Simulation summary

HSE run on Be4CoAl in F-43m finished: volume = 9 Å³/atom
GGA-PBEsol run on Ag2SnAs2 in P-3m1 finished: volume = 21 Å³/atom
MACE-MPA-0 (machine-learned potential) run on Cu3AsSe4 in P-43m finished: volume = 22 Å³/atom
HSEsol run on Ag2ZnCdInGa in Pm, superlattice, 1/1 stacking finished: volume = 19 Å³/atom
PET-OMat-S (machine-learned potential) run on ordered Hf0.5Ti0.5Pd3 in P4/mmm, superlattice, 1/1 stacking finished: volume = 16 Å³/atom
GGA-PBEsol run on Gd4BiSbO4 in P4/mmm, superlattice, 1/1 stacking finished: volume = 20 Å³/atom
GGA-PBEsol run on Cr6CuPt in Pm-3, superlattice, 1/1 stacking finished: volume = 12 Å³/atom
r²SCAN run on NbPd2Al in P63/mmc finished: volume = 16 Å³/atom